When neutral antisite Se on the S sublattice (site 4 of 7) in HfS7SeSn3 in No. 156 (calculated in a cell of 36 atoms) is calculated with HSE06@PBE, the calculated max. energy gap near E_F is 1.368 eV and the calculated E_LUMO − E_HOMO is 1.368 eV. We ran LAK on neutral antisite Ge on the Si sublattice (next to 1 Ge, 2 Si and 1 Sn) in GeSi8Sn3 in No. 157 (36-atom host supercell, chemical potentials taken from the elemental phases) (remark: doubtful: it includes the strain energy of another functional's geometry) and found that its ΔE_f is -0.12 eV.